DFT results

formula, space group, system, functional, remark, result, experimental value
Si₃CGe₂, "I4̄m2, no. 119", "P_C, 1 in 5", DFT (LDA), -, mean density of states in a window of roughly ±0.4 eV centred on EF 0.157 states/eV per atom, -
Si₂CGe, "Pmm2, no. 25", -, DFT (LDA), -, mean density of states in a window of roughly ±0.4 eV centred on EF 0.119 states/eV per atom, -
Ga₅ScN₆, "R3, no. 146", "O_N (site 3 of 4), 1 in 12", DFT (PBEsol), -, computed widest gap in the density of states around EF 1.774 eV; computed gap between the highest occupied and lowest unoccupied levels 0.000 eV, -
InGaSe₂, "P6₃mc, no. 186", -, PBE+D3(BJ), -, V/N 26.9 Å3/atom, -
Ti2CrN3, C2/m, -, DFT (LDA), -, mean density of states in a window of roughly ±0.4 eV centred on EF 0.452 states/eV per atom; spin polarisation of the electronic states near the Fermi level -2.83 %; maximum site-projected spin moment 1.760 μ_B, -
Ni₄AuCuSn₂, "R3̄m, no. 166", "v_Au⁰, 32-atom cell", DFT (PBE), -, mean density of states in a window of roughly ±0.4 eV centred on EF 0.555 states/eV per atom, -
WS₂, -, two-dimensional (2D) nanosheet, DFT (PBEsol), -, a-axis length 3.146 Å; average distance from each atom to its closest neighbor 2.400 Å; height difference Δz between the highest and lowest atoms 3.137 Å; average distance d_avg from S to the 3 nearest atoms 2.400 Å, -
AgCuIn4, I422, "neutral Cu vacancy, 24-atom cell, from the pure elements", DFT (LDA), doubtful: it includes the strain energy of another functional's geometry, E_form 0.35 eV, -
GeSi₃(112̄0) surface, "P3m1, no. 156", "3.9 Å film, hydrogen-capped", DFT (PBEsol), -, electron affinity 2.76 eV, -
rock-salt ZnO, Fm-3m, "neutral Zn vacancy, 32-atom cell", DFT (PBE), -, average outward displacement of the defect's nearest neighbors 0.160 Å; max. displacement of host atoms 0.160 Å, -
Ge₃Si₂C₃(112̄0) surface, "P3m1, no. 156", 6.6 Å film, DFT (PBE), -, specific surface energy 0.75 J/m2, -
Cd(101) surface, "I4/mmm, no. 139", 13.9 Å film, DFT (LDA), doubtful: it includes the strain energy of another functional's geometry, specific surface energy 1.00 J/m2, Cd (phase not stated): mean surface energy = 0.675 J/m² (563 to 573 K)
InSb₃Se₃Te₃, -, two-dimensional (2D) nanosheet, PBE+D3, doubtful, electron affinity 4.77 eV, -
Sn₂Si, "Imma, no. 74", "As_Sn (next to 4 Sn), 1 in 20", MS2, doubtful: it includes the strain energy of another functional's geometry, substitution energy 0.18 eV, -
LaIn₃, -, "(111)-oriented film, about 8 Å thick", DFT (PBEsol), -, mean density of states in a window of roughly ±0.2 eV centred on EF 0.884 states/eV per atom, -
GeSiN₂O(010) surface, "Cm, no. 8", 7.5 Å film, DFT (PBE), -, ionization potential (IP) 6.44 eV, -
SnGe4, Cm, "As substituting for Sn (site 2 of 2), 1 in 6", DFT (LDA), -, substitution energy 0.33 eV, -
BiSbSeTe₂, "P2/m, no. 10", "two-dimensional (2D) nanosheet, 2 layers", DFT (r2SCAN), -, ionization potential (IP) 5.11 eV, -
Ru₃Ni(110) surface, "Pmmm, no. 47", 8.6 Å film, DFT (PBE), doubtful: it includes the strain energy of another functional's geometry, specific surface energy 2.20 J/m2, -
Hf3ZrO8, I-42m, -, DFT (PBEsol), doubtful, harmonic mean of the directional hole effective masses 1.272 mₑ, -
KTlTiF6, P3m1, -, DFT (PBEsol), -, harmonic mean of the directional hole effective masses 1.980 mₑ; G_VRH 10.46 GPa; Young's modulus (Voigt–Reuss–Hill average) 28.09 GPa; frequency of the highest optical mode at Γ in the computed cell 582.3 cm^-1; mixing energy relative to K₂TiF₆ and Tl₂TiF₆ in the P3̄m1 structure 3.514 meV per atom; νH 0.342, -
SnSi₃(100) surface, "P2/m, no. 10", "17.1 Å film, hydrogen-capped", SCAN, -, ionization potential (IP) 4.48 eV, -
YCo₂B₂(101) surface, "I4/mmm, no. 139", 6.6 Å film, DFT (r2SCAN), doubtful: it includes the strain energy of another functional's geometry, specific surface energy 2.62 J/m2, -
ZrAsBr, "P3m1, no. 156", "two-dimensional (2D) nanosheet, 2 layers", optB88-vdW, doubtful, ionization potential (IP) 4.98 eV, -